At the DFT-r2SCAN level, a (105)-oriented surface of MoB-type tungsten monoboride shows a surface energy per unit area of 2.89 J/m^2.
According to DFT-r2SCAN, a (001)-oriented surface of Mg₃Zn₁₆AlO(OH)₂₀F₁₉ (space group P1) has a surface energy per unit area of 0.71 J/m^2.
According to DFT-r2SCAN, a (110)-oriented surface of zinc monoxide (space group Immm) (remark: may be polar) has a surface energy per unit area of 0.77 J/m^2.
At the DFT-r2SCAN level, the (100) surface of YFe4Pt2 (space group P42/mnm) shows a surface energy per unit area of 1.93 J/m^2.
According to r²SCAN+U, a (001)-oriented surface of Mn₂FeSbO₆ (space group P2₁/c) has a surface energy per unit area of 1.27 J/m^2.
According to DFT-r2SCAN, a (100)-oriented surface of neodymium aluminum oxide (space group I4/mcm) has a surface energy per unit area of 1.55 J/m^2.
According to DFT-r2SCAN, a (001)-oriented surface of Ga₁₅PbSnSb₁₅ (space group Cm) has a surface energy per unit area of 0.56 J/m^2.
According to r²SCAN+rVV10, a (0001)-oriented surface of RbPt₃In₅Ga (space group R-3m) has a surface energy per unit area of 0.16 J/m^2.
At the DFT-r2SCAN level, the (110) surface of Ba2CdS2F2 (space group P42/nmc) shows a surface energy per unit area of 0.55 J/m^2.
According to DFT-r2SCAN, the (110) surface of Mn5O8 (space group C2/m) has a surface energy per unit area of 1.10 J/m^2.
According to DFT-r2SCAN, a (001)-oriented surface of YCoGe₂ (space group Cmcm) (NSP calculation) has a surface energy per unit area of 1.22 J/m^2.
At the DFT-r2SCAN level, a (010)-oriented surface of Li₂CaMo₆Se₈ (space group P1) (remark: may be polar) shows a surface energy per unit area of 0.41 J/m^2.
According to DFT-r2SCAN, a (201)-oriented surface of CsV₄O₈ (space group Cm) (remark: may be polar) has a surface energy per unit area of 0.44 J/m^2.
At the r²SCAN+U+rVV10 level, a (100)-oriented surface of Cu₅O₆ (space group C2/m) shows a surface energy per unit area of 0.39 J/m^2.
At the DFT-r2SCAN level, a (10-11)-oriented surface of magnetoplumbite-type calcium hexaluminate (remark: perhaps lowered by a distortion) shows a surface energy per unit area of 2.37 J/m^2.
According to DFT-r2SCAN, a (011)-oriented surface of Zr₂Ge₃ (space group Pmmn) has a surface energy per unit area of 1.31 J/m^2.
At the DFT-r2SCAN level, a (100)-oriented surface of titanium monoantimonide (space group P2₁3) shows a surface energy per unit area of 1.01 J/m^2.
At the DFT-PBEsol level, a (01-18)-oriented surface of Hf₂Zr₅B₄N₄ (space group R-3m) shows a surface energy per unit area of 2.62 J/m^2.
At the DFT (LDA) level, the (211) surface of SmPt2Ge (space group Pnma) shows a surface energy per unit area of 1.42 J/m^2.
At the DFT-r2SCAN level, the (11-20) surface of Ni6Si2B (space group P-62m) (no spin) shows a surface energy per unit area of 2.38 J/m^2.
At the DFT-r2SCAN level, a (001)-oriented surface of Ni₇Pd₃Au₂ (space group P-1) shows a surface energy per unit area of 1.01 J/m^2.
According to DFT-r2SCAN, a (-111)-oriented surface of Sr₃₂Ge₈N₃₁Cl (space group P1) (remark: may be polar) has a surface energy per unit area of 0.70 J/m^2.
According to DFT-r2SCAN, a (100)-oriented surface of KBaScWO₆ (space group F-43m) has a surface energy per unit area of 1.15 J/m^2.
At the DFT-r2SCAN level, a (211)-oriented surface of TiPd₁₂ (space group Im-3) shows a surface energy per unit area of 1.71 J/m^2.
At the DFT-r2SCAN level, a (111)-oriented surface of ZrZnAlGe (space group Pmmm) shows a surface energy per unit area of 0.84 J/m^2.
At the DFT-r2SCAN level, the (111) surface of Nb7MoCo8Sn8 (space group F-43m) (no spin) shows a surface energy per unit area of 2.01 J/m^2.
At the DFT-r2SCAN level, a (010)-oriented surface of Pb₃In₂Te₃I₂ (space group Cmcm) (remark: perhaps lowered by a distortion) shows a surface energy per unit area of 0.07 J/m^2.
According to r²SCAN+rVV10, the (104) surface of La2MgO2Se2 (space group P42/nmc) has a surface energy per unit area of 0.84 J/m^2.
According to DFT-r2SCAN, a (001)-oriented surface of MnGa₃Nb₁₁WO₃₆ (space group P1) has a surface energy per unit area of 0.59 J/m^2.
According to r²SCAN+rVV10, a (100)-oriented surface of Hf₃Zr₃O₁₀Se₂ (space group Pc) has a surface energy per unit area of 0.27 J/m^2.
At the DFT-r2SCAN level, a (001)-oriented surface of Sr₃Al₂N₄ (space group Pnna) shows a surface energy per unit area of 0.95 J/m^2.
According to r²SCAN+rVV10, a (01-18)-oriented surface of ScInSe₃ (space group R3m) has a surface energy per unit area of 0.51 J/m^2.